When a surface Ru atom (bonded to H and 9 Ru, and to C of the adsorbate; 1.2 Å below the adsorbate-free surface's top heavy atom) beside intact adsorbed CH3 on 0.25 ML O(hcp)/Ru(0001)-(2×2) (coverage 0.99 per nm²) is calculated with r²SCAN on r²SCAN+rVV10 geometries, the Ru Bader charge (ground state) is 0.08 e and the net Bader charge of the core-ionized ruthenium atom, core-hole charge included is -0.21 e.